Q: What does DFT-r2SCAN give for Ru<sub>2</sub>WTi (P4/mmm)?
A: The volume is 14.6 Å³ per atom.

Task: estimate the rev-vdW-DF2 result for GaB<sub>3</sub>N<sub>3</sub>As (Cm) (external pressure of 2 GPa).
Answer: volume 11.6 Å³ per atom

Q: What does GW (G0W0@LDA) give for HfGeO<sub>4</sub> (P-4m2)?
A: The calculated band gap is 2.11 eV.

Q: What does MACE-MPA-0 (machine-learned potential) give for ZnAu<sub>7</sub> (P2/m)?
A: The lowest optical phonon at the zone centre (negative if imaginary) is 20.56 cm⁻¹.